Computed values

At the Boltzmann equation in r2SCAN level, lithium cadmium oxide (Li2Cd5O5) [C2/m, #12] (remark: without scattering by electrons; metallic, and in good metals electrons carry most of the heat; the lattice part leaves out scattering by electrons, so may be too high) shows a κ_L,max/κ_L,min at 300 K (r2SCAN, BTE) of 2.34, a smallest eigenvalue of the κ_L tensor at 300 K (r2SCAN-BTE) of 1.67 W/(m·K) and a mean phonon thermal conductivity at 300 K calculated with the r2SCAN functional of 2.94 W/(m·K).
According to Boltzmann equation in r2SCAN, strontium calcium oxide (SrCa2O3) [P-3m1, #164] has a κ_L,max/κ_L,min at 300 K (r2SCAN, BTE) of 1.15, a smallest eigenvalue of the κ_L tensor at 300 K (r2SCAN-BTE) of 8.28 W/(m·K), a mean fractional phonon linewidth ⟨Γ/ω⟩ at T = 300 K from r²SCAN of 2.1 % and a Tr(κ_L)/3 at 300 K from DFT (r2SCAN) and the Boltzmann transport equation of 9.11 W/(m·K).
At the Boltzmann equation in r2SCAN level, copper mercury indium telluride (CuHgInTe3) [Cm, #8] (remark: without scattering by electrons) shows a κ_L,max/κ_L,min at 300 K (r2SCAN, BTE) of 1.34, a smallest eigenvalue of the κ_L tensor at 300 K (r2SCAN-BTE) of 1.43 W/(m·K) and a Tr(κ_L)/3 at 300 K from DFT (r2SCAN) and the Boltzmann transport equation of 1.68 W/(m·K).
At the Boltzmann equation in r2SCAN level, calcium cobalt nitride (CaCoN) [P42/mmc, #131] (remark: without scattering by spins) shows a κ_L,max/κ_L,min at 300 K (r2SCAN, BTE) of 3.90, a smallest eigenvalue of the κ_L tensor at 300 K (r2SCAN-BTE) of 7.48 W/(m·K), a Tr(κ_L)/3 at 300 K from DFT (r2SCAN) and the Boltzmann transport equation of 21.94 W/(m·K) and an average lattice thermal conductivity at 300 K for a grain size of 50 nm (r2SCAN) of 13.3 W/(m·K).